* Cl-exchanged Si(111):H (one H per top Si atom) with 2.6 H per nm² converted to Cl, removal of one surface atom as SiCl(g), in-plane supercell area: 1.15 nm2: rev-vdW-DF2//r²SCAN+rVV10 (remark: not checked against measurements; an upper bound) lowest-energy removal cost among the sites examined, any ligands taken off the surface 5.80 eV
* initially bare Si0.5Ge0.5(100), with buckled dimers (p(2×2)), after adsorbing 6.5 HF per nm², removal of one surface atom as SiF3(g), in-plane supercell area: 1.23 nm2: r²SCAN+rVV10 (remark: not checked against measurements; a rebuilt layer, which a real surface needn't reach; an upper bound; one random arrangement of the alloy) lowest-energy removal cost among the sites examined, any ligands taken off the surface 2.74 eV
* initially bare TiN(100), after replacing 2.8 N per nm² by 2 O each, removal of one surface atom as TiO(g), 0.71 nm² cell: RPBE//r²SCAN+rVV10 (remark: not checked against measurements; a rebuilt layer, which a real surface needn't reach; an upper bound) lowest-energy removal cost among the sites examined, any ligands taken off the surface 5.21 eV
* Cu(111) surface carrying 13.7 adsorbed hydrogen atoms per nm², with no termination before adsorption, removal of one surface atom as Cu(g), in-plane supercell area: 0.66 nm2: r²SCAN+rVV10 (remark: not checked against measurements; an upper bound) lowest-energy removal cost among the sites examined, any ligands taken off the surface 5.09 eV
* NiAl(110) + 26.0 F/nm² (adsorbed on the bare surface), removal of one surface atom as AlF3(g), in-plane supercell area: 0.92 nm2: RPBE//r²SCAN+rVV10 (remark: not checked against measurements; a rebuilt layer, which a real surface needn't reach; an upper bound) lowest-energy removal cost among the sites examined, any ligands taken off the surface 0.81 eV
* restructured a-Si<sub>3</sub>N<sub>4</sub> with NH<sub>2</sub> and NH groups after adsorption of 5.2 HCl molecules per nm², removal of one surface atom as SiCl4(g), in-plane supercell area: 1.16 nm2: r²SCAN+rVV10 (remark: not checked against measurements; a rebuilt layer, which a real surface needn't reach; an upper bound; one patch of a glass that a learned potential made) lowest-energy removal cost among the sites examined, any ligands taken off the surface 4.53 eV
* initially clean Ge(100)-p(2×2) with buckled dimers after adsorption of 6.3 HF molecules per nm², removal of one surface atom as GeF2(g), in-plane supercell area: 1.28 nm2: rev-vdW-DF2//r²SCAN+rVV10 (remark: not checked against measurements; a rebuilt layer, which a real surface needn't reach; an upper bound) lowest-energy removal cost among the sites examined, any ligands taken off the surface 1.67 eV
* rearranged form of amorphous InGaZnO4 with OH, after replacing 6.9 OH per nm² by F, removal of one surface atom as ZnF2(g), 1.16 nm² cell: HSE06//r²SCAN+rVV10 (remark: not checked against measurements; an upper bound; one patch of a glass that a learned potential made) lowest-energy removal cost among the sites examined, any ligands taken off the surface 3.37 eV
* HF-covered hydroxylated α-Al<sub>2</sub>O<sub>3</sub>(0001) (bridging OH 15.3 nm⁻², HF 2.9 nm⁻²), removal of one surface atom as AlF3(g), in-plane supercell area: 1.37 nm2: rev-vdW-DF2//r²SCAN+rVV10 (remark: not checked against measurements; a rebuilt layer, which a real surface needn't reach; an upper bound) lowest-energy removal cost among the sites examined, any ligands taken off the surface 7.01 eV
* initially bare Al(100), after adsorbing 25.1 O per nm², removal of one surface atom as AlO(g), 1.27 nm² cell: rev-vdW-DF2//r²SCAN+rVV10 (remark: not checked against measurements; a rebuilt layer, which a real surface needn't reach; an upper bound) lowest-energy removal cost among the sites examined, any ligands taken off the surface 7.48 eV
* rearranged, initially bare monoclinic HfO<sub>2</sub>(001) surface in which 2.8 O atoms per nm² have each been replaced by 2 Br, removal of one surface atom as HfBr4(g), in-plane supercell area: 1.05 nm2: HSE06//r²SCAN+rVV10 (remark: not checked against measurements; a rebuilt layer, which a real surface needn't reach; an upper bound) lowest-energy removal cost among the sites examined, any ligands taken off the surface 3.21 eV
* GaN(0001), with OH on three in four of the top Ga atoms and H2O on the rest, after adsorbing 1.0 HCl per nm², removal of one surface atom as NH3(g), 1.05 nm² cell: HSE06//r²SCAN+rVV10 (remark: not checked against measurements; an upper bound; the polar slab has an unscreened field; the starting surface has a lower form) lowest-energy removal cost among the sites examined, any ligands taken off the surface 1.24 eV